At the optB88-vdW level, a sheet of moly disulfide (MoS₂) shows an electron affinity (EA) of 4.39 eV.
At the PBE+D3(BJ) level, a sheet of SnSSe (double layer, interlayer rotation 180°, S at the Se top site) (remark: doubtful) shows an electron affinity (EA) of 5.07 eV.
At the rev-vdW-DF2 level, a sheet of SnSb₂Te₄ (double layer, interlayer rotation 180°, Te at the Sb top site) (remark: doubtful) shows an electron affinity (EA) of 4.51 eV.
According to PBE+D3(BJ), a sheet of BiSbTe₃ (untwisted bilayer, Te over a subsurface Te site of the other layer) (remark: doubtful) has an electron affinity (EA) of 4.30 eV.